Simulation summary

r²SCAN predicts that Hf6CuC4 (hafnium copper carbide) (Cmcm) has an enthalpy of formation of -0.87 eV per atom. r²SCAN gives EuCm3V4O16 (C222) an enthalpy of formation of -3.12 eV per atom.